DFT results

[r2SCAN+rVV10] amorphous Al2O3 with 7.2 OH per nm², reaction SiMe3(NEt2) → SiMe3* + NEt2* (SiMe3(NEt2) = (diethylamino)trimethylsilane), 1.11 nm² cell (remark: one patch of a glass that a learned potential made; the slab has a lower form): atoms-in-molecules (AIM) charge of the reacting Al atom at the transition state = 2.58 e, atoms-in-molecules (AIM) charge of the reacting O atom at the transition state = -1.49 e, atoms-in-molecules (AIM) charge of the reacting Si atom at the transition state = 2.95 e, atoms-in-molecules (AIM) charge of the reacting N atom at the transition state = -1.37 e